DFT results

the junction between AlSb0.375As0.625 and Al0.5Ga0.5As0.625Sb0.375 grown on GaAs0.625Sb0.375(001) was studied in HSE06 with spin–orbit coupling, where its band offset CBM(Al0.5Ga0.5As0.625Sb0.375) − CBM(AlAs0.625Sb0.375) equals 0.124 eV, its band offset VBM(AlAs0.625Sb0.375) − VBM(Al0.5Ga0.5As0.625Sb0.375) equals -0.201 eV, its calculated E_g(AlSb0.375As0.625) equals 1.47 eV and its calculated E_g(Al0.5Ga0.5As0.625Sb0.375) equals 1.39 eV.
the Pt(100)/Mn5Ge3(10-10) interface, fit 2 was studied in r²SCAN+rVV10, where its work of separation equals 4.27 J m-2, its minimum atom–atom distance between film and substrate equals 2.36 Å and its CPD equals 0.991 eV.
Within r²SCAN+rVV10, the TaNi2(001)/Cu3VSe4(110) interface (remark: this method failed a lab check: work of separation) is found to have a work of separation of 2.22 J m-2.
SiSe (silicon monoselenide) (Cmc2_1, no. 36) was studied in r²SCAN+rVV10, where its heat of formation equals -0.33 eV/atom.